zinc-blende cadmium monosulfide (F$\bar{4}$3m), -3% uniaxial strain along [001] / Stillinger-Weber (force field) / energy relative to the unstrained cell: 6.260 meV/atom / uniaxial stress, positive in tension: -2.661 GPa